Calculated properties

We ran HSE06 on a pair made of a P atom occupying a Si lattice site and an Al atom occupying a Si lattice site in Hf1 O4 Si1 (No. 141) (most stable configuration of each charge state) (remark: the supercell may bias an open shell's anisotropy; not checked against measurements) and found that its (+1/0) charge transition level above the VBM at -1.5% hydrostatic volume change is 0.407 eV, its (+1/0) charge transition level above the VBM at +1.5% hydrostatic volume change is 0.434 eV, its ε(+1/0) − E_VBM at -2% biaxial (001) strain is 0.382 eV, its ε(+1/0) − E_VBM at +2% biaxial (001) strain is 0.444 eV, its ε(+1/0) − E_VBM for the lowest-energy orientation under [100] uniaxial stress at -1% strain is 0.446 eV and its ε(+1/0) − E_VBM for the lowest-energy orientation under [100] uniaxial stress at +1% strain is 0.463 eV.
We ran HSE06 on a pair made of a Sr atom occupying a La lattice site and a Hf atom occupying an Al lattice site in rhombohedral LaAlO3 (No. 167) (most stable configuration of each charge state) (remark: rough, as the host's stress is far from linear; the supercell may bias an open shell's anisotropy; not checked against measurements) and found that its (+2/+1) charge transition level above the VBM at -1.5% hydrostatic volume change is 0.017 eV, its (+2/+1) charge transition level above the VBM at +1.5% hydrostatic volume change is 0.057 eV, its ε(+2/+1) − E_VBM at +2% biaxial (001) strain is 0.070 eV and its ε(+2/+1) − E_VBM for the lowest-energy orientation under [100] uniaxial stress at +1% strain is 0.012 eV.
We ran HSE06 on Ge on Zr's site next to Si on Zr's site in monoclinic ZrO2 (P21/c) (in its lowest form at each charge) (remark: the supercell may bias an open shell's anisotropy; not checked against measurements) and found that its (+1/0) charge transition level above the VBM at -1.5% hydrostatic volume change is 0.846 eV, its (+1/0) charge transition level above the VBM at +1.5% hydrostatic volume change is 0.876 eV, its ε(+1/0) − E_VBM at +2% biaxial (001) strain is 0.943 eV, its defect level E(+1/0) − Ev, uniaxially stressed along [100] to -1% strain is 0.879 eV and its defect level E(+1/0) − Ev, uniaxially stressed along [100] to +1% strain is 0.821 eV.
When a pair made of a Si atom occupying a Hf lattice site and a Sc atom occupying a Hf lattice site in ferroelectric orthorhombic HfO2 (most stable configuration of each charge state) is calculated with HSE06 (remark: the supercell may bias an open shell's anisotropy; not checked against measurements), the (-1/-2) charge transition level above the VBM at -1.5% hydrostatic volume change is 5.183 eV, the (-1/-2) charge transition level above the VBM at +1.5% hydrostatic volume change is 4.904 eV, the ε(-1/-2) − E_VBM at -2% biaxial (001) strain is 5.419 eV, the ε(-1/-2) − E_VBM at +2% biaxial (001) strain is 4.826 eV, the defect level E(-1/-2) − Ev, uniaxially stressed along [100] to -1% strain is 5.037 eV and the defect level E(-1/-2) − Ev, uniaxially stressed along [100] to +1% strain is 5.016 eV.
We ran HSE06 on Cd on Ga's site in beta-Ga2O3 (C2/m) (in its lowest form at each charge) (remark: the supercell may bias an open shell's anisotropy; not checked against measurements) and found that its (+1/0) charge transition level above the VBM at -1.5% hydrostatic volume change is 0.585 eV, its (+1/0) charge transition level above the VBM at +1.5% hydrostatic volume change is 0.537 eV, its ε(+1/0) − E_VBM at -2% biaxial (001) strain is 0.635 eV, its defect level E(+1/0) − Ev, uniaxially stressed along [100] to -1% strain is 0.587 eV and its defect level E(+1/0) − Ev, uniaxially stressed along [100] to +1% strain is 0.526 eV.
When a pair made of a Li atom occupying a Be lattice site and a B atom occupying a Be lattice site in α-BeO (most stable configuration of each charge state) is calculated with HSE06 (remark: the pair may not be bound; its two charges lie on unlike sites or axes; not checked against measurements), the (0/-2) charge transition level above the VBM at -1.5% hydrostatic volume change is 8.078 eV, the (0/-2) charge transition level above the VBM at +1.5% hydrostatic volume change is 7.874 eV, the ε(0/-2) − E_VBM at -2% biaxial (001) strain is 8.192 eV, the ε(0/-2) − E_VBM at +2% biaxial (001) strain is 7.631 eV, the ε(0/-2) − E_VBM for the lowest-energy orientation under [100] uniaxial stress at -1% strain is 7.996 eV and the ε(0/-2) − E_VBM for the lowest-energy orientation under [100] uniaxial stress at +1% strain is 7.897 eV.
We ran HSE06 on Be on C's site next to Mg on C's site in C (Fd-3m) (in its lowest form at each charge) and found that its (0/-1) charge transition level above the VBM at -1.5% hydrostatic volume change is 2.326 eV, its (0/-1) charge transition level above the VBM at +1.5% hydrostatic volume change is 2.299 eV, its charge transition level ε(0/-1) relative to the VBM at -2% biaxial strain in the (001) plane, most favorable defect orientation is 2.087 eV, its charge transition level ε(0/-1) relative to the VBM at +2% biaxial strain in the (001) plane, most favorable defect orientation is 1.945 eV, its ε(0/-1) − E_VBM for the lowest-energy orientation under [110] uniaxial stress at -1% strain is 2.241 eV and its ε(0/-1) − E_VBM for the lowest-energy orientation under [110] uniaxial stress at +1% strain is 2.173 eV.
When a pair made of a P atom occupying a N lattice site and a Mn atom occupying a Ga lattice site in wurtzite GaN (most stable configuration of each charge state) is calculated with HSE06 (remark: not checked against measurements), the (+1/0) charge transition level above the VBM at -1.5% hydrostatic volume change is 1.137 eV, the (+1/0) charge transition level above the VBM at +1.5% hydrostatic volume change is 1.073 eV, the ε(+1/0) − E_VBM at -2% biaxial (001) strain is 1.197 eV, the ε(+1/0) − E_VBM at +2% biaxial (001) strain is 0.872 eV, the ε(+1/0) − E_VBM for the lowest-energy orientation under [100] uniaxial stress at -1% strain is 1.122 eV and the ε(+1/0) − E_VBM for the lowest-energy orientation under [100] uniaxial stress at +1% strain is 1.096 eV.
When a pair made of an interstitial Mn atom and substitutional Au in diamond cubic Si (No. 227) (most stable configuration of each charge state) is calculated with HSE06, the (+1/0) charge transition level above the VBM at -1.5% hydrostatic volume change is 0.476 eV, the (+1/0) charge transition level above the VBM at +1.5% hydrostatic volume change is 0.474 eV, the charge transition level ε(+1/0) relative to the VBM at -2% biaxial strain in the (001) plane, most favorable defect orientation is 0.374 eV, the charge transition level ε(+1/0) relative to the VBM at +2% biaxial strain in the (001) plane, most favorable defect orientation is 0.234 eV, the ε(+1/0) − E_VBM for the lowest-energy orientation under [110] uniaxial stress at -1% strain is 0.371 eV and the ε(+1/0) − E_VBM for the lowest-energy orientation under [110] uniaxial stress at +1% strain is 0.448 eV.
When Be on Al's site next to Y on Al's site in wurtzite AlN (P63mc) (in its lowest form at each charge) is calculated with HSE06 (remark: its two charges lie on unlike sites or axes; not checked against measurements), the (0/-1) charge transition level above the VBM at -1.5% hydrostatic volume change is 1.165 eV, the (0/-1) charge transition level above the VBM at +1.5% hydrostatic volume change is 1.098 eV, the ε(0/-1) − E_VBM at -2% biaxial (001) strain is 1.496 eV, the ε(0/-1) − E_VBM at +2% biaxial (001) strain is 0.737 eV, the ε(0/-1) − E_VBM for the lowest-energy orientation under [100] uniaxial stress at -1% strain is 1.220 eV and the ε(0/-1) − E_VBM for the lowest-energy orientation under [100] uniaxial stress at +1% strain is 1.085 eV.
We ran HSE06 on a pair made of an interstitial N atom and a Si-on-C antisite defect in 4H-SiC (No. 186) (most stable configuration of each charge state) (remark: the pair may not be bound; its two charges lie on unlike sites or axes; not checked against measurements) and found that its (+1/-1) charge transition level above the VBM at -1.5% hydrostatic volume change is 2.413 eV, its (+1/-1) charge transition level above the VBM at +1.5% hydrostatic volume change is 2.239 eV, its ε(+1/-1) − E_VBM at -2% biaxial (001) strain is 2.599 eV, its ε(+1/-1) − E_VBM at +2% biaxial (001) strain is 1.892 eV, its ε(+1/-1) − E_VBM for the lowest-energy orientation under [100] uniaxial stress at -1% strain is 2.395 eV and its ε(+1/-1) − E_VBM for the lowest-energy orientation under [100] uniaxial stress at +1% strain is 2.234 eV.
When a Ca atom occupying a Sn lattice site in cassiterite (SnO2) (most stable configuration of each charge state) is calculated with HSE06 (remark: the supercell may bias an open shell's anisotropy; not checked against measurements), the (0/-1) charge transition level above the VBM at -1.5% hydrostatic volume change is 0.891 eV, the (0/-1) charge transition level above the VBM at +1.5% hydrostatic volume change is 0.900 eV, the ε(0/-1) − E_VBM at -2% biaxial (001) strain is 0.890 eV, the ε(0/-1) − E_VBM at +2% biaxial (001) strain is 0.916 eV, the defect level E(0/-1) − Ev, uniaxially stressed along [100] to -1% strain is 0.897 eV and the defect level E(0/-1) − Ev, uniaxially stressed along [100] to +1% strain is 0.898 eV.
When a Tc atom occupying a Zn lattice site in B4 ZnO (most stable configuration of each charge state) is calculated with HSE06 (remark: the spin is unsure; not checked against measurements), the (+3/+2) charge transition level above the VBM at -1.5% hydrostatic volume change is 1.200 eV, the (+3/+2) charge transition level above the VBM at +1.5% hydrostatic volume change is 1.365 eV, the ε(+3/+2) − E_VBM at -2% biaxial (001) strain is 1.145 eV, the ε(+3/+2) − E_VBM at +2% biaxial (001) strain is 1.462 eV, the ε(+3/+2) − E_VBM for the lowest-energy orientation under [100] uniaxial stress at -1% strain is 1.240 eV and the ε(+3/+2) − E_VBM for the lowest-energy orientation under [100] uniaxial stress at +1% strain is 1.287 eV.
We ran HSE06 on C on O's site next to Ta on Hf's site in HfZrO4 (Pc) (an ordered alloy, in its lowest form at each charge) (remark: its two charges lie on unlike sites or axes; not checked against measurements) and found that its (+3/-1) charge transition level above the VBM at -1.5% hydrostatic volume change is 2.856 eV, its (+3/-1) charge transition level above the VBM at +1.5% hydrostatic volume change is 2.874 eV, its ε(+3/-1) − E_VBM at -2% biaxial (001) strain is 2.829 eV, its ε(+3/-1) − E_VBM at +2% biaxial (001) strain is 2.906 eV, its defect level E(+3/-1) − Ev, uniaxially stressed along [100] to -1% strain is 2.847 eV and its defect level E(+3/-1) − Ev, uniaxially stressed along [100] to +1% strain is 2.877 eV.
We ran HSE06 on Al on Si's site next to N on O's site in Si2N2O (Cmc21) (in its lowest form at each charge) (remark: the pair may not be bound; the supercell may bias an open shell's anisotropy; not checked against measurements) and found that its (0/-1) charge transition level above the VBM at -1.5% hydrostatic volume change is 1.482 eV, its (0/-1) charge transition level above the VBM at +1.5% hydrostatic volume change is 1.461 eV, its ε(0/-1) − E_VBM at -2% biaxial (001) strain is 1.578 eV, its ε(0/-1) − E_VBM at +2% biaxial (001) strain is 1.437 eV, its defect level E(0/-1) − Ev, uniaxially stressed along [100] to -1% strain is 1.508 eV and its defect level E(0/-1) − Ev, uniaxially stressed along [100] to +1% strain is 1.423 eV.
When a Fe atom occupying an Y lattice site in bixbyite Y2O3 (most stable configuration of each charge state) is calculated with HSE06 (remark: the supercell may bias an open shell's anisotropy; not checked against measurements), the (+1/0) charge transition level above the VBM at -1.5% hydrostatic volume change is 0.964 eV, the (+1/0) charge transition level above the VBM at +1.5% hydrostatic volume change is 0.893 eV, the charge transition level ε(+1/0) relative to the VBM at -2% biaxial strain in the (001) plane, most favorable defect orientation is 0.999 eV, the charge transition level ε(+1/0) relative to the VBM at +2% biaxial strain in the (001) plane, most favorable defect orientation is 0.925 eV, the ε(+1/0) − E_VBM for the lowest-energy orientation under [110] uniaxial stress at -1% strain is 0.977 eV and the ε(+1/0) − E_VBM for the lowest-energy orientation under [110] uniaxial stress at +1% strain is 0.934 eV.
We ran HSE06 on Ga on Si's site next to P on Si's site in alpha-quartz SiO2 (P3221) (in its lowest form at each charge) (remark: the supercell may bias an open shell's anisotropy; not checked against measurements) and found that its (+1/0) charge transition level above the VBM at -1.5% hydrostatic volume change is 0.480 eV, its (+1/0) charge transition level above the VBM at +1.5% hydrostatic volume change is 0.471 eV, its ε(+1/0) − E_VBM at -2% biaxial (001) strain is 0.495 eV, its ε(+1/0) − E_VBM at +2% biaxial (001) strain is 0.479 eV, its ε(+1/0) − E_VBM for the lowest-energy orientation under [100] uniaxial stress at -1% strain is 0.479 eV and its ε(+1/0) − E_VBM for the lowest-energy orientation under [100] uniaxial stress at +1% strain is 0.474 eV.
We ran HSE06 on Fe on B's site in cubic BAs (F-43m) (in its lowest form at each charge) (remark: the spin is unsure; not checked against measurements) and found that its (0/-1) charge transition level above the VBM at -1.5% hydrostatic volume change is 0.537 eV, its (0/-1) charge transition level above the VBM at +1.5% hydrostatic volume change is 0.546 eV, its charge transition level ε(0/-1) relative to the VBM at -2% biaxial strain in the (001) plane, most favorable defect orientation is 0.382 eV, its charge transition level ε(0/-1) relative to the VBM at +2% biaxial strain in the (001) plane, most favorable defect orientation is 0.330 eV, its ε(0/-1) − E_VBM for the lowest-energy orientation under [110] uniaxial stress at -1% strain is 0.460 eV and its ε(0/-1) − E_VBM for the lowest-energy orientation under [110] uniaxial stress at +1% strain is 0.492 eV.
We ran HSE06 on a pair made of an O self-interstitial and an Y atom occupying an Al lattice site in alpha-Al2O3 (No. 167) (most stable configuration of each charge state) (remark: the supercell may bias an open shell's anisotropy; not checked against measurements) and found that its (+2/+1) charge transition level above the VBM at -1.5% hydrostatic volume change is 0.169 eV, its (+2/+1) charge transition level above the VBM at +1.5% hydrostatic volume change is 0.290 eV, its ε(+2/+1) − E_VBM at -2% biaxial (001) strain is 0.041 eV, its ε(+2/+1) − E_VBM at +2% biaxial (001) strain is 0.237 eV, its ε(+2/+1) − E_VBM for the lowest-energy orientation under [100] uniaxial stress at -1% strain is 0.189 eV and its ε(+2/+1) − E_VBM for the lowest-energy orientation under [100] uniaxial stress at +1% strain is 0.254 eV.
We ran HSE06 on a pair made of substitutional Sn and substitutional N in diamond-cubic Ge (most stable configuration of each charge state) and found that its (+1/0) charge transition level above the VBM at -1.5% hydrostatic volume change is 0.290 eV, its (+1/0) charge transition level above the VBM at +1.5% hydrostatic volume change is 0.262 eV, its charge transition level ε(+1/0) relative to the VBM at -2% biaxial strain in the (001) plane, most favorable defect orientation is 0.188 eV, its charge transition level ε(+1/0) relative to the VBM at +2% biaxial strain in the (001) plane, most favorable defect orientation is 0.066 eV, its ε(+1/0) − E_VBM for the lowest-energy orientation under [110] uniaxial stress at -1% strain is 0.214 eV and its ε(+1/0) − E_VBM for the lowest-energy orientation under [110] uniaxial stress at +1% strain is 0.225 eV.
When a Pd atom occupying a Ga lattice site in CuAu-I ordered InGaAs2 (ordered alloy, ground-state structure in each charge state) is calculated with HSE06 (remark: the spin is unsure; not checked against measurements), the (0/-1) charge transition level above the VBM at -1.5% hydrostatic volume change is 0.346 eV, the (0/-1) charge transition level above the VBM at +1.5% hydrostatic volume change is 0.347 eV, the ε(0/-1) − E_VBM at -2% biaxial (001) strain is 0.351 eV, the ε(0/-1) − E_VBM at +2% biaxial (001) strain is 0.310 eV, the defect level E(0/-1) − Ev in the most stable orientation, uniaxially stressed to -1% strain along [100] in the tetragonal setting is 0.345 eV and the defect level E(0/-1) − Ev in the most stable orientation, uniaxially stressed to +1% strain along [100] in the tetragonal setting is 0.344 eV.
When a pair made of a C atom occupying a P lattice site and a C atom occupying a P lattice site in cubic InP (No. 216) (most stable configuration of each charge state) is calculated with HSE06 (remark: the pair may not be bound), the (+2/-2) charge transition level above the VBM at -1.5% hydrostatic volume change is 0.731 eV, the (+2/-2) charge transition level above the VBM at +1.5% hydrostatic volume change is 0.860 eV, the charge transition level ε(+2/-2) relative to the VBM at -2% biaxial strain in the (001) plane, most favorable defect orientation is 0.652 eV, the charge transition level ε(+2/-2) relative to the VBM at +2% biaxial strain in the (001) plane, most favorable defect orientation is 0.760 eV, the ε(+2/-2) − E_VBM for the lowest-energy orientation under [110] uniaxial stress at -1% strain is 0.725 eV and the ε(+2/-2) − E_VBM for the lowest-energy orientation under [110] uniaxial stress at +1% strain is 0.787 eV.